HSE06 predicts that a (101) thin film of La3Ta2N6 (approximately 12 Å thick) has a calculated electronic band gap of 0.00 eV.